First-principles data

Task: estimate the HSE06 result for monoclinic Nd2GeO4 (space group C2/m, monoclinic) (remark: 4f levels left out).
Answer: theoretical direct band gap 2.02 eV and theoretical SOC-corrected band gap 2.02 eV

Task: estimate the r2SCAN result for hexagonal ScZr2SnN2 (space group P6_3/mmc, hexagonal).
Answer: shear modulus G 102 GPa and Young's modulus 256 GPa

Task: estimate the r2SCAN result for tetragonal BaCu9Al4 (space group I4/mcm, tetragonal).
Answer: ρ 6.54 g/cc, formation energy with respect to competing phases -3 meV/atom, cohesive energy (E_coh) 3.90 eV atom⁻¹ and DOS at EF 0.43 per eV per atom

Task: estimate the r2SCAN+rVV10 result for tetragonal BaBe2As2 (space group I4/mmm, tetragonal).
Answer: cell volume per atom 19.6 Å3/atom

Q: What does G₀W₀@r2SCAN (with r2SCAN's spin-orbit coupling added) give for rhombohedral CaY2Th2Se8 (space group R-3m, rhombohedral)?
A: The theoretical min. direct gap (G0W0, incl. SOC) is 3.19 eV and the lowest direct bandgap relative to the fundamental bandgap (one-shot GW with spin-orbit interaction) is 0.09 eV.

Task: estimate the r2SCAN, calibrated result for tetragonal FeNi3 (space group I4/mmm, tetragonal) (element: Fe).
Answer: ⁵⁷Fe isomer shift -0.03 mm/s

Q: What does HSE06 give for orthorhombic CaMgS2 (space group Pmmn, orthorhombic)?
A: The theoretical band-gap energy is 3.78 eV.

Q: What does r2SCAN give for hexagonal Hf3Ta2W2B6C4 (space group P-6m2, hexagonal) (rich: C)?
A: The surface formation energy of the most favourable termination of the easiest face at the C-rich extreme is 2.67 J/m^2 and the Φ (lowest-energy face, lowest-energy termination, C-rich limit) is 6.18 eV.

Task: estimate the r2SCAN+rVV10 result for tetragonal lithium selenoindate (LiInSe2) (space group I4_1/amd, tetragonal).
Answer: shear modulus G 32 GPa and Young's modulus 79 GPa

Q: What does r2SCAN give for triclinic K3Fe2Co10As36 (space group P1, triclinic)?
A: The formation enthalpy is -0.30 eV atom⁻¹.

Q: What does HSE06 give for Ba5Sn2O9 (space group I4/mmm)?
A: The theoretical direct band gap is 4.14 eV.

Task: estimate the r2SCAN result for triclinic Li3CuGa2Al2Ge8N16 (1-11) (space group P1, triclinic) (remark: may be polar).
Answer: surface energy σ 1.88 J/m^2

In the lab, ZrSe2 (P-3m1) shows a band gap of 1.1 eV (1T).
Task: estimate the HSE06 result for trigonal zirconium(IV) selenide (ZrSe2) (space group P-3m1, trigonal).
Answer: theoretical band-gap energy 1.12 eV

Q: What does r2SCAN give for Ca4Cu3Ga (space group Amm2)?
A: The shear modulus G is 19 GPa and the Young's modulus is 49 GPa.

Task: estimate the r2SCAN result for trigonal InGa6Al5O18 (space group P3, trigonal).
Answer: shear modulus G 115 GPa and Young's modulus 296 GPa

Q: What does r2SCAN give for hexagonal KPt4Cu (space group P-6m2, hexagonal)?
A: The cell volume per atom is 18.0 Å3/atom.

Task: estimate the r2SCAN result for tetragonal Pd6Zn2B (space group I4/m, tetragonal).
Answer: ρ 10.28 g/cc, formation energy with respect to competing phases -5 meV/atom, cohesive energy (E_coh) 4.17 eV atom⁻¹ and DOS at EF 0.28 per eV per atom

Q: What does HSE06 give for hexagonal LuGaO3 (space group P6_3cm, hexagonal)?
A: The theoretical band-gap energy is 4.58 eV.

Q: What does HSE06 give for orthorhombic Ti3O3N2 (space group Amm2, orthorhombic)?
A: The theoretical band-gap energy is 2.86 eV.

Task: estimate the r2SCAN result for tetragonal BaSc2OsGe (space group P4/nmm, tetragonal).
Answer: γ (most stable face and termination) 0.26 J/m^2 and work function Φ for the most stable facet and termination 1.79 eV

Q: What does r2SCAN+rVV10 give for the (112) surface of VGaAl2 (space group I4/mmm)?
A: The WF is 4.39 eV.

Q: What does r2SCAN give for LiNiAu6 (space group Pmmm)?
A: The cell volume per atom is 16.1 Å3/atom.

Task: estimate the r2SCAN+rVV10 result for orthorhombic Bi6CuZr6S19Cl5 (space group Pmn2_1, orthorhombic).
Answer: cell volume per atom 24.5 Å3/atom

Q: What does r2SCAN give for a neutral O monovacancy (VO) in trigonal CuAl5O9 (space group P321, trigonal) (O-rich growth conditions)?
A: The formation energy E_f is 2.56 eV.